InGaP$_2$ [Pmc2$_1$] | r2SCAN+rVV10 | density ρ 4.52 g/cm³ | energy relative to competing phases 26 meV per atom | cohesive energy per atom 3.60 eV/atom
CoGa$_2$ [Fm$\bar{3}$m] | r2SCAN meta-GGA | density ρ 7.49 g/cm³ | energy relative to competing phases 137 meV per atom | cohesive energy per atom 3.54 eV/atom | density of states at the Fermi level 0.64 per eV per atom
cubic SnP | DFT (PBEsol) | density ρ 5.93 g/cm³ | energy relative to competing phases 5 meV per atom | density of states at the Fermi level 0.31 per eV per atom; vs experimental value: density = 5.86 g/cm³ (NaCl type, high-pressure phase quenched to ambient, powder X-ray diffraction)
Al$_3$Si$_2$ [R$\bar{3}$m] | r2SCAN meta-GGA | density ρ 3.05 g/cm³ | energy relative to competing phases 260 meV per atom | cohesive energy per atom 3.77 eV/atom | density of states at the Fermi level 0.35 per eV per atom
Mo3As2Te2 [R3m] | r2SCAN+rVV10 | density ρ 8.17 g/cm³ | energy relative to competing phases 40 meV per atom | cohesive energy per atom 4.42 eV/atom | density of states at the Fermi level 0.45 per eV per atom
Sc5SiSe4 [I4/m] | r2SCAN meta-GGA | density ρ 4.61 g/cm³ | energy relative to competing phases 4 meV per atom | cohesive energy per atom 5.16 eV/atom | density of states at the Fermi level 0.48 per eV per atom
Nb$_3$Be$_2$Ge$_2$ [Immm] | DFT (PBEsol) | density ρ 7.52 g/cm³ | energy relative to competing phases 10 meV per atom | density of states at the Fermi level 0.43 per eV per atom
Pt$_2$Au$_4$In [I4/mmm] | r2SCAN meta-GGA | density ρ 17.84 g/cm³ | energy relative to competing phases 65 meV per atom | cohesive energy per atom 4.05 eV/atom | density of states at the Fermi level 0.25 per eV per atom